DFT results

| Crystal | Space group | Functional | Energy relative to the P3 order [meV/atom] |
|---|---|---|---|
| GeSi3O8 | P312, No. 149 | DFT-r2SCAN | -0.850 |